First-principles data

formula  symmetry  system  method  remark  result
Al(CH₃)₂Cl_ads on rhodium (211)  -  -  rev-vdW-DF2  this method missed its lab check on binding energies; some starts fell apart, so it may be short-lived  harmonic free energy of adsorption at 10 Pa (200 °C) -1.18 eV; harmonic free energy of adsorption at 10 Pa (300 °C) -0.92 eV; harmonic free energy of adsorption at 10 Pa (400 °C) -0.66 eV
aqueous-phase reaction of OH⁻ with SiH₂(SiH₃)-SiH₃ (Si cluster model) that breaks the Si-Si bond  -  with 3 extra explicit water molecules and 1 M etchant, via an associative route  ωB97M-V/SMD//B3LYP-D4  this method missed its lab check  Gibbs energy of the reactant complex relative to the separated reactants (25 °C) 32.4 kJ/mol; Gibbs energy of the first transition state relative to the separated reactants (Si-O forms, 25 °C) 47.6 kJ/mol; Gibbs energy of the first intermediate relative to the separated reactants (adduct, 25 °C) 36.4 kJ/mol; Gibbs energy of the second transition state relative to the separated reactants (Si-Si breaks, 25 °C) 54.0 kJ/mol; Gibbs energy of the second intermediate relative to the separated reactants (with the bond broken and a new group on the center, 25 °C) 36.2 kJ/mol; Gibbs energy of the product complex relative to the separated reactants (25 °C) -64.3 kJ/mol
clean GaN(0001)-(2×2) with Ga adatoms  -  neutral Mg atom on Ga's site, cell cross-section 1.05 nm² parallel to the surface  HSE06-D3(BJ)//r²SCAN+rVV10  r2SCAN+rVV10 missed its lab check; the polar slab has an unscreened field  segregation energy from the fifth atomic layer to an adatom's place (negative if favourable) 0.92 eV; segregation energy from the fifth atomic layer to the top atomic layer (a site that bears an adatom) (negative if favourable) -0.31 eV; segregation energy from the fifth atomic layer to the top atomic layer (a threefold site) (negative if favourable) -0.54 eV; segregation energy from the fifth atomic layer to the third atomic layer (negative if favourable) -0.11 eV
wurtzite ZnO (0001) slab model (space group P63mc, 3 cation layers, no substrate)  -  bare, faces named by its polarization as cut  HSE06 on r²SCAN+rVV10 geometries  not checked against measurements; the film left that phase as it relaxed, and what it became depends on the search; the k-mesh can miss a band edge  ionisation energy (polarization's positive face) 6.07 eV; ionisation energy (polarization's negative face) 6.08 eV; electron affinity (polarization's positive face) 3.01 eV; electron affinity (polarization's negative face) 3.01 eV; calculated band gap (counting any surface states) 3.07 eV
the gas-phase reaction CH3C(CH3)NH → CH3C(CH3)N + H  -  -  optB88-vdW//PBE0-D3(BJ)  not checked against measurements  reaction enthalpy at 298 K 370.1 kJ/mol
the gas-phase dissociation SnCl2Br⁻ → SnCl2⁻ + Br  -  -  ωB97M-V//ωB97X-D3(BJ)  not checked against measurements  dissociation energy at 0 K 3.73 eV
C14 TiZn₂  P6₃/mmc  -  rev-vdW-DF2  not checked against measurements  energy of formation -0.20 eV per atom
amorphous In-Ga oxide (In:Ga = 1:2)  -  In atom (bonded to 6 O; to 5 O without the defect; 3.58 Å from the defect) at interstitial H (charge -1; as a hydroxyl; nearest metals Ga at 2.3 Å, Ga at 2.5 Å, In at 2.7 Å, Ga at 2.9 Å and In at 3.1 Å)  LAK on r²SCAN geometries  such values missed their lab check, which had only other elements; a learned potential made the glass; metals trap two of the electrons, and in HSE06 such forms are almost never as stable as charge +1  quadrupole coupling C_Q of ¹¹⁵In -278 MHz
gas-phase reaction AsH2(NiPr2) → AsH + HNiPr2  -  -  ωB97M-V//PBE0-D3(BJ)  not checked against measurements; the products need a change of spin  activation enthalpy at 298 K (one step) 173.4 kJ/mol; Gibbs energy of activation at 298 K and 1 bar (one step) 174 kJ/mol; Gibbs energy of activation at 500 K and 1 bar (one step) 174 kJ/mol; Gibbs energy of activation at 700 K and 1 bar (one step) 175 kJ/mol
gaseous Si(allyl)H3  -  name: (allyl)silane  B2GP-PLYP-D3(BJ)//ωB97X-D3(BJ)  not checked against measurements  vertical ionization energy 9.40 eV; adiabatic ionization energy 8.78 eV
gaseous pyrazole  -  -  r²SCAN-D4//ωB97X-D3(BJ)  -  adiabatic ionization energy 9.12 eV
amorphous SiO2 with 4.1 OH per nm²  -  reaction O-[C3H9Si]* + WCl5 → O-WCl4* + [C3H9Si]Cl at a full inhibitor layer of (dimethylamino)trimethylsilane (bound by SiMe3(NMe2) + H* → SiC3H9* + C2H7N; 2.8 per nm²), less one molecule per cell,, 1.45 nm² cell, gas at 10 Pa  transition-state theory on HSE06-D3(BJ)//r²SCAN+rVV10  not checked against measurements; an unconfirmed saddle; one patch of a glass that a learned potential made; the slab has a lower form; with estimated vibrations  log10 of the net rate per site in s⁻¹, ignoring competing reactions (250 °C) -9.1; log10 of the net rate per site in s⁻¹, ignoring competing reactions (400 °C) -7.2; log10 of the net rate per site in s⁻¹, ignoring competing reactions (550 °C) -5.9
SiH₂CH₃ adsorbed on Ni-terminated δ-Ni₂Si(100) (axes b < a < c)  -  -  rev-vdW-DF2  this method missed its lab check  formation energy (against CH4(g), SiH4(g) and H2(g)) -1.74 eV
CH₃CH₂CH(ads) → CH₃CH₂C(ads) + H(ads) on NiSi(111) with mixed Ni/Si termination  -  -  RPBE//rev-vdW-DF2  not checked against measurements  reaction energy (each species adsorbed separately) 0.10 eV
atomic Cl adsorbed on W(110), with half a layer of O in threefold hollows (2×1)  -  areal density of adsorbates: 0.88 nm⁻²  rev-vdW-DF2  not checked against measurements  adsorption energy (negative if bound) -3.81 eV; adsorption energy (against half a free Cl2 molecule) -2.39 eV
amorphous indium zinc oxide with an atomic In:Zn ratio of 1:3  -  O atom (bonded to 3 Zn; 2.87 Å from the defect) at an O vacancy (charge +2; the missing O was bonded to 4 Zn; nearest metals Zn at 2.4 Å, Zn at 2.5 Å, Zn at 2.6 Å, Zn at 2.6 Å and Zn at 3.3 Å)  HSE06 on r²SCAN geometries  such values missed their lab check; a learned potential made the glass; includes a lasting rearrangement of the glass  quadrupole coupling C_Q of ¹⁷O 4.40 MHz